DFT results

compound & space group & case & method & remark & result \\
\hline
palladium silicide & #189 & Pd on Si's site paired with one Si vacancy & r2SCAN & this method missed its lab check on diffusion in compounds; may not be converged with the cell's size; the crystal distorts easily, so it may depend on the cell & migration barrier along c 0.33 eV; c-axis diffusion activation energy Q, E$_f$ + E$_m$, stoichiometric composition at 300 °C 3.31 eV \\
amorphous mixed oxide of indium, gallium and zinc in the atomic proportions 3:1:1 & - & In atom (neighbours O at 2.09, 2.16, 2.19 and 2.32 Å; nearest metal Zn at 3.16 Å; 2.14 Å from the defect) with the most spin in its sphere at an O vacancy (charge +1; the missing O was bonded to 1 In and 3 Zn; nearest metals In at 2.1 Å, Zn at 2.2 Å, Zn at 2.5 Å, Zn at 2.7 Å and Zn at 3.3 Å) & LAK on r2SCAN geometries & a learned potential made the glass; it may ionize in a larger cell; this form is never the stable one in HSE06 & integrated s spin density within the atom's PAW sphere 0.135 electrons; p component of the local spin magnetization in the PAW sphere 0.054 electrons; spin-up minus spin-down d occupation in the atom's PAW sphere -0.001 electrons \\
amorphous form of In$_2$O$_3$ & - & O atom (bonded to 3 In; to 4 In without the defect; 3.36 Å from the defect) at an O vacancy (charge 0; the missing O was bonded to 4 In; nearest metals In at 1.8 Å, In at 2.0 Å, In at 2.6 Å, In at 3.0 Å and In at 3.7 Å) & r2SCAN & such values missed their lab check; a learned potential made the glass; it may ionize in a larger cell & C_Q(¹⁷O) 3.31 MHz; quadrupole asymmetry parameter η 0.26 \\
SiCl(CH₃)₂(a) → SiClCH₃(a) + CH₃(a) on the tungsten (110) surface & - & - & optB88-vdW//rev-vdW-DF2 & not checked against measurements & ΔE$_r$ (each adsorbed species calculated separately) 0.01 eV \\
the reaction CO2* → CO* + O* on Mo/Si-terminated tetragonal MoSi2(110) & - & - & harmonic transition-state theory on rev-vdW-DF2 & this method missed its lab check on barriers & log10 of the forward rate constant in s⁻¹ at 200 °C 10.8; log10 of the forward rate constant in s⁻¹ at 300 °C 11.3; log10 of the forward rate constant in s⁻¹ at 400 °C 11.6; log10 of the reverse rate constant in s⁻¹ at 300 °C, per site at unit coverages -2.0; log₁₀ of the surface reaction probability per collision from the gas phase at 300 °C 0.0 \\
polar orthorhombic (Pca21) HfO2 with Sm on 6.25% of the cation sites and compensating vacancies on 1.56% of the O sites & - & stress-free, one quasi-random Hf30Sm2O63 cell & HSE06 & - & average low-frequency dielectric constant at constant strain 21.3; static dielectric constant along the long a axis at fixed strain 18.8; ε$_{22}$^S (static) 22.5; ε$_c$ at fixed strain (static, polar axis) 22.7 \\
HfF4 adsorbed on bare β-Mo2N(001) & - & coverage 0.69 per nm², intact & vdW-DF2 & the surface is metastable, as it has a lower form & shortest adsorbate–surface F–Mo distance 2.25 Å \\
α-cristobalite SiO$_2$(101) surface with 2.4 OSi(CH3)3 and 2.4 OH groups per nm² & - & surface C atom (bonded to 3 H, and to Cl of the adsorbate; 1.3 Å below the adsorbate-free surface's top heavy atom) beside reacted Cl2 (split into CH3Cl (with CH3 from the slab, with no bond to the surface) and Cl (on Si)), surface coverage 0.61 nm⁻² & r2SCAN+rVV10 & one of several forms of this termination; other products may be lower & shortest C–H bond length 1.08 Å; longest C–H bond 1.09 Å; C–Cl bond length to the adsorbate 1.79 Å \\
the aqueous cleavage of the Si-N bond of Si(NH2)2F-NHSiH3 (a cluster model of silicon nitride) by H3PO4 & - & 2 further explicit waters, etchant at 1 mol/L, associative path & ωB97M-V/SMD//B3LYP-D4 & this method missed its lab check; the change with temperature is unreliable; probably overstates the barrier, as another protonated group would leave first; ωB97M-V's Si-N barriers are far below those from measured etch rates & maximum Gibbs energy rise from the reactants or any minimum to a later transition state at 80 °C 18.1 kJ mol⁻¹; base-10 logarithm of the per-bond Eyring rate in s⁻¹ at 80 °C and an etchant concentration of 1 mol L⁻¹ 10.2; maximum Gibbs energy rise from the reactants or any minimum to a later transition state at 160 °C 30.5 kJ mol⁻¹; base-10 logarithm of the per-bond Eyring rate in s⁻¹ at 160 °C and an etchant concentration of 1 mol L⁻¹ 9.3 \\
As substituting for Si at the Σ3 (112)[1-10] symmetric tilt boundary in fluorite CoSi$_2$ & - & areal solute density 1/1.04 nm⁻² & RPBE & not checked against measurements; the fracture surfaces are metastable & Rice-Wang change in work of separation per solute atom, solute at its most stable site on either fracture surface (negative if embrittling) -1.19 eV \\
polar orthorhombic ZrO$_2$ with Ce substituting for 18.8% of the cations & - & 0 GPa, Zr$_{26}$Ce$_6$O$_{64}$ quasirandom supercell, single configuration, single domain, 1-axis on the long axis, 3-axis on the polarization vector as defined from cubic fluorite & PBEsol & not checked against measurements & stiffness coefficient C11 324 GPa; stiffness coefficient C22 375 GPa; stiffness coefficient C33 372 GPa; stiffness coefficient C23 141 GPa; stiffness coefficient C13 120 GPa; stiffness coefficient C12 141 GPa \\
hydroxylated monoclinic ZrO$_2$(-111) surface (4.5 bridging OH/nm²) & - & O atom (in HO2; bonded to O, and to 2 Zr of the surface; accepting an H bond from O) of reacted H2O2 (split into HO2 (on Zr) and H (on O)), surface coverage 0.75 nm⁻² & r2SCAN ΔSCF on r2SCAN+rVV10 geometries & its lab check passed, but had no case like this; other products may be lower & initial-state O 1s chemical shift referenced to the substrate signal 1.69 eV \\
amorphous ternary oxide containing gallium and zinc in a mole ratio of 1 to 5 & - & O atom (bonded to 1 Ga and 3 Zn at 1.86 to 2.10 Å), pristine structure from quench run 2 & HSE06 on r2SCAN geometries & such values missed their lab check; a learned potential made the glass & C_Q(¹⁷O) -4.06 MHz \\
gallium(III) nitride & - & nickel atom occupying a gallium lattice site & HSE06 & this method missed its lab check on levels & zero-phonon line energy E$_{ZPL}$ for capture of a hole by the defect with charge -1 1.71 eV; relaxation energy for hole capture in charge state -1 0.50 eV; mean phonon energy ħω for hole capture at q = -1 72 meV; lower bound on the HR factor for hole capture at charge -1 7.0; classical nonradiative hole-trapping barrier (defect charge -1 before capture) 0.72 eV; peak photon energy emitted if hole capture by the -1 charge state is radiative 1.20 eV \\
monoclinic HfO2 & P21/c & Te on O's site, on the O site with 4 Hf neighbours at a mean 2.20 Å, net spin 1 μB at charge +3 and 0 μB at charge +2, in a metastable form at charge +2 & HISS & it has rearranged away from the named sites; one charge is never the lowest (negative U); the host also self-traps holes; such barriers missed their lab check, and real ones can be far lower & E$_b$,p (classical, CC diagram, q = +2 before capture) 0.76 eV; hole capture barrier from Marcus theory (initial charge state +2) 0.43 eV \\
amorphous mixed oxide of indium, gallium and zinc in the atomic proportions 2:1:3 & - & Zn atom (neighbours O at 1.91, 1.97 and 2.08 Å; H at 1.61 Å; nearest metal Zn at 3.03 Å; 1.61 Å from the defect) at an O vacancy holding one H (charge -1; as H on metal; the missing O was bonded to 2 In and 1 Zn; nearest metals Zn at 1.8 Å, In at 2.1 Å, In at 2.3 Å, In at 3.3 Å and In at 3.4 Å) & r2SCAN & not checked against measurements; a learned potential made the glass; metals trap two of the electrons, and in HSE06 such forms are almost never as stable as charge +1; includes a lasting rearrangement of the glass; without the cell's charged background, about 0.2 eV higher per unit of positive charge; with the core hole its sign may differ & Zn 1s BE shift (initial state only) vs. mean Zn BE of the defect-free film 0.71 eV; defect-induced initial-state shift in the Zn 1s binding energy of the same atom 0.79 eV \\
vacancy-compensated Y-doped Pca2₁ Hf$_{0.5}$Zr$_{0.5}$O$_2$, Y on 6.25% of cation sites and vacancies on 1.56% of O sites & - & (001) epitaxial film, 0% biaxial strain, alloy modeled by one Hf$_{15}$Zr$_{15}$Y$_2$O$_{63}$ SQS & PBEsol & not checked against measurements & average low-frequency dielectric constant at constant strain 24.1; through-thickness static dielectric constant at fixed strain 25.5; ⟨ε$_∞$⟩ 5.24; static dielectric constant along the long a axis at fixed strain 21.0; ε$_{22}$^S (static) 25.9; ε$_c$ at fixed strain (static, polar axis) 25.5 \\
amorphous ternary oxide containing indium and gallium in a mole ratio of 1 to 5 & - & Ga atom (neighbours O at 1.88, 1.90 and 1.92 Å; nearest metal Ga at 3.08 Å; 1.9 Å from the defect) with the most spin in its sphere at an O vacancy holding one H (charge 0; as H on metal; the missing O was bonded to 1 In and 3 Ga; nearest metals Ga at 1.9 Å, Ga at 2.1 Å, In at 2.3 Å, Ga at 2.3 Å and In at 3.5 Å) & LAK on r2SCAN geometries & not checked against measurements; a learned potential made the glass; it may ionize in a larger cell; the isotropic part lacks core polarization; this form is never the stable one in HSE06 & ⁶⁹Ga isotropic hyperfine coupling constant 3383 MHz; principal value of A(⁶⁹Ga) with the smallest magnitude 3313 MHz; principal ⁶⁹Ga HFCC (middle in magnitude) 3315 MHz; principal value of A(⁶⁹Ga) with the largest magnitude 3521 MHz \\
IGZO & #10 & interstitial fluorine, Ga and Zn ordered in rows, charge 0, spin 1/2, about Cs symmetry, nucleus: Ga with 5 O at 1.90 to 2.00 Å, 2.0 Å from the atom with the most spin & HSE06 & the isotropic part lacks core polarization & isotropic hyperfine parameter a(⁶⁹Ga) -117 MHz; ⁶⁹Ga anisotropic hyperfine parameter b (A∥ = a + 2b) -2.82 MHz \\
bare Ru(0001) & - & (cyclopentadienyl)tris(dimethylamido)hafnium adsorbed on a full inhibitor layer of pyridine (bound by pyridine → pyridine*; 2.5 per nm²), 1.57 nm² cell & transition-state theory on r2SCAN+rVV10 & not checked against measurements; with estimated vibrations & Arrhenius E$_a$ for molecular desorption at 250 °C 0.89 eV; log10 of the pre-exponential factor for molecular desorption in s⁻¹ at 250 °C 19.1; log10 of the molecular desorption rate constant in s⁻¹ at 150 °C 8.5; log10 of the molecular desorption rate constant in s⁻¹ at 250 °C 10.5; log10 of the molecular desorption rate constant in s⁻¹ at 350 °C 11.9 \\
an isolated pair of neutral Al and Cd atoms & - & lowest electronic state found, relative to the separate atoms & scalar-relativistic Hartree-Fock & not checked against measurements & interatomic potential at 0.2 Å 11150.9 eV; interatomic potential at 0.25 Å 6854.3 eV; interatomic potential at 0.3 Å 4535.9 eV; interatomic potential at 0.35 Å 3167.1 eV; interatomic potential at 0.4 Å 2248.1 eV; interatomic potential at 0.45 Å 1613.6 eV \\
substitutional Al_Hf in the a-HfO$_2$-based stack between TaN(001) electrodes, O excess 4.8 nm⁻² & - & 2.7 angstrom from the electrode's outer atomic plane at interface no. 1, bonding partners 1 N and 6 O, 8.0×10¹³ per square centimetre & PBEsol & one site in one model; includes a wider rearrangement of the stack; not checked against measurements & defect formation energy with E$_F$ at the electrode's Fermi level, referenced to bulk fcc Al and hcp Hf 2.34 eV \\
gas-phase ion-pair formation e⁻ + FeMe → Fe⁺ + CH3⁻ + e⁻ & - & - & CCSD(T)//ωB97X-D3(BJ) & not checked against measurements; spin-contaminated; a ground state's spin is unsure & thermochemical reaction threshold ΔE(0 K) 9.52 eV \\
c-Ge (Fd-3m) at a substitutional Bi doping level of 8.1×10²⁰ cm⁻³ (atomic fraction 1.85%) & - & periodically doped with neutral impurities, r2SCAN cell parameters from before doping, excluding SOC, CB edge read at the L point & r2SCAN & the same calculation in HSE06 missed its lab check; the band edge that is followed isn't the host's outermost in this method & calculated Δ(E$_C$ − E$_V$) on doping for the host-like band edges -0.043 eV \\
gaseous AsCl2(SH) & - & name: dichloro(sulfanyl)arsine & ωB97M-V//ωB97X-D3(BJ) & not checked against measurements & vertical ionization energy 10.02 eV; adiabatic ionisation energy 9.71 eV; adiabatic EA 1.83 eV; E(neutral) − E(anion) at the anion's equilibrium geometry 3.46 eV \\
silicon & #227 & recoiling Si atom, struck atom bonded to 4 Si, 144 atoms per cell, 0 K, momentum transfer along [1 0.28 0.54], 26° off the direction to a bonded atom, Si lying 2.1 Å downrange at a lateral offset of 1.0 Å & r2SCAN molecular dynamics & not checked against measurements; may be too low, as the damage wasn't relaxed; from the kinematics of one head-on collision with a free atom & minimum xenon ion kinetic energy to reach the recoil threshold for any stable defect 33.9 eV; knock-on threshold E$_{th}$ (incident electron energy, any stable defect) 209 keV \\
hydrogenated amorphous silicon carbide (SiC:H) with 42% H (modelled as Si40C44H60) & - & reaction Si-Si + HF → Si-F + H-Si of one molecule with one Si-Si bond, lowest found in a search over such bonds & r2SCAN+rVV10 & this method missed its lab check on reaction energies; the glass is a bond-switching model & E(product) − E(empty glass) − E(free molecule) -2.19 eV \\
electron-induced heterolytic cleavage AsH$_2$(NCO) → AsH(NCO)⁺ + H⁻ in the gas phase & - & - & CCSD(T)//ωB97X-D3(BJ) & not checked against measurements & thermochemical reaction threshold ΔE(0 K) 10.74 eV \\
SiO$_2$/Si(001) interface & - & Si atom (bonded to 3 O at 1.60 to 1.62 Å and 1 Cl at 2.03 Å; bonded to the added Cl; 3.2 Å into the amorphous SiO2 from the interface) at a Si dangling bond (backed by three O) with added Cl (charge 0; 2.9 Å into the amorphous SiO2 from the interface) in a stack & r2SCAN ΔSCF on HSE06 geometries & atoms' shifts narrowly missed their lab check; one small model of the interface; the frozen core made Si's shifts 12% too large in test molecules & Si 2p core-level shift relative to the same atom in the defect-free structure 0.86 eV \\
wurtzite Al0.75Sc0.25N with Mg on 2.08% of the cation sites and Hf on 2.08% of the cation sites & - & stress-free, one quasi-random Al34Sc12HfMgN48 cell & r2SCAN+rVV10 & not checked against measurements & unit-cell parameter a 3.235 Å; lattice constant c 5.009 Å \\
amorphous form of Ga$_2$O$_3$ & - & Ga atom (bonded to 4 O at 1.84 to 1.86 Å), pristine structure from quench run 4 & LAK on r2SCAN geometries & such values missed their lab check; a learned potential made the glass & NQCC C_Q for Ga-71 13.2 MHz \\
hydrogenated amorphous carbon (a-C:H, 36 at.% H, C$_{96}$H$_{54}$ cell) & - & one Kr atom, site of lowest insertion energy in one supercell, nearest atom of the unperturbed glass 2.65 Å from its center, tightest contact Kr–H 2.71 Å, thermal motion neglected & r2SCAN+rVV10 & the glass is a bond-switching model & highest harmonic vibrational wavenumber of the guest in the rigid glass 90 cm^-1; 2nd highest harmonic vibrational wavenumber of the guest in the rigid glass 60 cm^-1; 3rd highest harmonic normal-mode frequency of the gas species with the glass network fixed 20 cm^-1 \\